BaMgAuSn₂ (space group I4̄m2, tetragonal) by r²SCAN -> unscreened Drude plasma frequency ħω_p 4.11 eV, lowest of the three principal unscreened plasma energies 3.78 eV, energy of the lowest plasmon mode 11.60 eV, solar absorptance of an opaque sample 50 %, light transmittance τv of a 10 nm layer 27 %, width of the hyperbolic region 0.00 eV
RbYbBr₃ (space group Pnma, orthorhombic) by r2SCAN+rVV10 -> Vzz(Rb) -1.25 ×10²¹ V/m², Rb-site field-gradient asymmetry parameter 0.62, Rb NQCC (absolute value) 4.03 MHz, frequency of the uppermost Rb NQR line 2.14 MHz, Vzz(Yb) 1.44 ×10²¹ V/m², Yb-site field-gradient asymmetry parameter 0.80
Pm₂(CN₂)S₂ (space group C2/m, monoclinic) by r²SCAN -> n(S 3p) per atom summed over filled states 4.8, normalized first moment of the occupied S 3p projected density of states about the VBM -1.16 eV
Li₄Tl₃Sn (space group I4/mmm, tetragonal) by r²SCAN -> closest Li–Tl contact distance 2.98 Å, closest Li–Sn contact distance 2.99 Å